Simulation summary

At the rVV10 level, PuPt$_5$ intermetallic in R3m, rhombohedral shows a D(E) averaged from about 0.4 eV below to about 0.4 eV above E$_F$ of 1.403 states/eV per atom and a maximum local spin moment of 4.382 Bohr magnetons.
At the BLYP level, Sc$_4$CSeS$_2$ in Cmmm, orthorhombic shows a D(E) averaged from about 0.4 eV below to about 0.4 eV above E$_F$ of 0.348 states/eV per atom.
At the LDA level, MgZrRuRh intermetallic in P-42m, tetragonal shows a D(E) averaged from about 0.4 eV below to about 0.4 eV above E$_F$ of 0.533 states/eV per atom.
At the PBEsol level, Y$_3$ZnGa$_2$ intermetallic in I4/mmm, tetragonal (I4/mmm order with 67% unlike pairs) shows a D(E) averaged from about 0.4 eV below to about 0.4 eV above E$_F$ of 0.575 states/eV per atom and a relative energy E$_{rel}$ (reference: P4/mmm ordering) of -8.399 meV/atom.
At the AM05 level, PdNi4Cu4In3 in P3m1 (at 9 GPa) shows a D(E) averaged from about 0.4 eV below to about 0.4 eV above E$_F$ of 0.512 states/eV per atom.
At the optPBE-vdW level, calcium iridium cobalt silicide (CaIrCoSi$_2$) in F222, orthorhombic (F222 order) shows a D(E) averaged from about 0.4 eV below to about 0.4 eV above E$_F$ of 0.421 states/eV per atom.
According to LDA, FeCdGa$_5$ intermetallic in Ama2, orthorhombic has a D(E) averaged from about 0.4 eV below to about 0.4 eV above E$_F$ of 0.433 states/eV per atom.
According to vdW-DF-cx, Ga$_6$C$_3$N$_2$ in R-3m, rhombohedral has a D(E) averaged from about 0.4 eV below to about 0.4 eV above E$_F$ of 0.061 states/eV per atom.
According to optB88-vdW, iron nickel silicide (Fe$_2$Ni$_9$Si) in P4/mmm, tetragonal has a D(E) averaged from about 0.4 eV below to about 0.4 eV above E$_F$ of 0.908 states/eV per atom, a spin polarisation in the vicinity of the Fermi level of -43.62 % and a maximum local spin moment of 2.820 Bohr magnetons.
According to PBEsol, V4CoSe8 in C2/m (on the lattice of Ti4CoSe8) has a D(E) averaged from about 0.4 eV below to about 0.4 eV above E$_F$ of 0.834 states/eV per atom, a spin polarisation in the vicinity of the Fermi level of 13.29 % and a maximum local spin moment of 0.697 Bohr magnetons.
At the MS-B86bl level, uranium ruthenium boride (URuB$_4$) in Cmmm, orthorhombic (+3% uniaxial strain along [001], other dimensions held) shows a D(E) averaged from about 0.4 eV below to about 0.4 eV above E$_F$ of 0.968 states/eV per atom, a ΔE vs. the undeformed cell of 11.91 meV/atom and a longitudinal stress in uniaxial tension (+) or compression (−) of 12.45 GPa.
At the OFR2 level, SnCd3Se4 in P2/c shows a D(E) averaged from about 0.4 eV below to about 0.4 eV above E$_F$ of 0.085 states/eV per atom.
At the r2SCAN+SOC level, yttrium titanium nitride (Y$_5$Ti$_3$N$_8$) in R-3m, rhombohedral (-1.6% uniaxial strain along [1-100]) shows a D(E) averaged from about 0.4 eV below to about 0.4 eV above E$_F$ of 0.271 states/eV per atom.
According to HSE06, Hf$_3$ScC$_2$Te$_2$ in P-6m2, hexagonal has a D(E) averaged from about 0.4 eV below to about 0.4 eV above E$_F$ of 0.250 states/eV per atom.
At the LAK level, cobalt palladium iridium germanide (CoPd$_2$IrGe$_8$) in C2, monoclinic (at 3 GPa) shows a D(E) averaged from about 0.4 eV below to about 0.4 eV above E$_F$ of 0.267 states/eV per atom.
According to HSEsol, AgZn$_5$ intermetallic in I4/mcm, tetragonal has a D(E) averaged from about 0.4 eV below to about 0.4 eV above E$_F$ of 0.230 states/eV per atom.
At the PBEsol+SOC level, CoPt$_7$ intermetallic in Fm-3m, cubic (spins alternating (001) planes) shows a D(E) averaged from about 0.4 eV below to about 0.4 eV above E$_F$ of 1.393 states/eV per atom, a maximum local spin moment of 1.989 Bohr magnetons and a magnitude of the largest atomic orbital magnetic moment of 0.056 Bohr magnetons.
According to r2SCAN, niobium cobalt platinum silicide (Nb$_4$CoPt$_3$Si$_4$) in Pm, monoclinic has a D(E) averaged from about 0.4 eV below to about 0.4 eV above E$_F$ of 0.526 states/eV per atom.
According to MS1, MgYPd intermetallic in Pnma, orthorhombic has a D(E) averaged from about 0.4 eV below to about 0.4 eV above E$_F$ of 0.616 states/eV per atom and a total-energy difference E − E_P-62m of 3.27 meV/atom.
According to LAK, dinickel trioxide in Ia-3, cubic has a D(E) averaged from about 0.4 eV below to about 0.4 eV above E$_F$ of 0.299 states/eV per atom, a spin polarisation in the vicinity of the Fermi level of 98.77 % and a maximum local spin moment of 1.009 Bohr magnetons.
At the PBEsol level, Fe$_2$Al$_3$Ga intermetallic in Fd-3m, cubic shows a D(E) averaged from about 0.4 eV below to about 0.4 eV above E$_F$ of 0.685 states/eV per atom, a shear modulus (VRH average) of 75.77 GPa, a VRH Young's modulus of 194.5 GPa, an elastic modulus C$_{11}$ of 275.0 GPa, an elastic modulus C$_{12}$ of 86.78 GPa and an elastic modulus C$_{44}$ of 65.52 GPa.
At the rSCAN level, Cu$_2$SiSe$_3$ in Cm, monoclinic (Cm order with 50% unlike pairs) shows a D(E) averaged from about 0.4 eV below to about 0.4 eV above E$_F$ of 0.252 states/eV per atom.
According to WC, CuAu-I-type MnPt (remark: doubtful: the run may have ended in a false, metastable or unconverged electronic or spin state) has a D(E) averaged from about 0.4 eV below to about 0.4 eV above E$_F$ of 0.631 states/eV per atom and a maximum local spin moment of 3.424 Bohr magnetons. In experiments on MnPt (P4/mmm), the ordered moment is 4.3 μB (tetragonal, for Mn, 290 K).
At the HSE06 level, Ge$_3$Sn$_8$C in P3m1, trigonal (+3% biaxial strain in the (0001) plane, other dimensions held) shows a D(E) averaged from about 0.4 eV below to about 0.4 eV above E$_F$ of 0.106 states/eV per atom.